Simulation summary

HfMoS4 [Pm]; rVV10; formation energy per atom: -1.11 eV/atom
Hg3ZnSeTe3 [Pmm2], +0.8% biaxial strain in the (001) plane; HISS; calculated Eg: 0.66 eV
Ga3AlBP5 [R3m]; PET-MAD-S 1.6 (machine-learned potential); volume per atom: 18.5 Å3/atom
HfRuCu4 [F-43m, cubic]; SOGGA11; calculated Eg: 0.00 eV
K4H2ClBr [P2/m], at 6 GPa; r2SCAN+D3(BJ); static dielectric constant κ: 4.5
SrTa2O6 [P4/mmm, tetragonal]; WC (remark: doubtful: it includes the strain energy of another functional's geometry); formation energy per atom: -3.05 eV/atom
Cs2CaI3Cl [Immm, orthorhombic]; r2SCAN+D4 (remark: without LO-TO splitting); highest optical phonon frequency at Γ: 267 cm-1
TaW [Pmm2]; r²SCAN; intrinsic resistivity at 300 K: 70.2 μΩ·cm
MgZnPbSnS4 [P2/m], +2.4% uniaxial strain along [010]; r²SCAN; lattice constant a: 6.660 angstrom; length of lattice vector b: 3.963 angstrom; lattice parameter c: 6.839 angstrom; crystal density: 5.288 g/cm³; average nearest-neighbor distance ⟨dNN⟩: 2.671 angstrom; shortest Pb–neighbor distance in the first coordination shell: 2.947 angstrom
Ta2RuCN2 [Pm, monoclinic]; r2SCAN+SOC; formation energy per atom: -0.34 eV/atom
In4Ga2P3As3 [P3m1, trigonal]; HSE06; volume per atom: 25.2 Å3/atom
Li2NaInCl6 [R3, rhombohedral], (10-10)-plane biaxial strain: -1.6%; HSE06; minimum optical phonon frequency ω_min at the Γ point (imaginary modes negative): 81.21 cm-1
ordered Cd0.5Zn0.5Se0.5Te0.5 [R3m, rhombohedral]; PET-OMat-S (machine-learned potential); formation energy per atom: -0.50 eV/atom
Zn3WN4 [I-42m, tetragonal]; PET-OMAD-S (machine-learned potential) (remark: without LO-TO splitting); highest optical phonon frequency at Γ: 880 cm-1
HfNb3N4 [Pmmm]; PBEsol; elastic Debye temperature θD: 588.8 K
Sr2BeAs2 [Cmc2_1, orthorhombic]; r²SCAN (remark: without LO-TO splitting); highest optical phonon frequency at Γ: 528 cm-1